interstitial H in a-InGaZnO4 at a reduced density of 5.53 g/cm³, 168-atom cell, configuration 8 by r²SCAN (remark: a learned potential made the glass; not checked against measurements) => arithmetic mean of the energies at all O sites, relative to the lowest-energy form found, at charge +1 0.95 eV, standard deviation of the O-site energies, all sites, +1 charge state 0.40 eV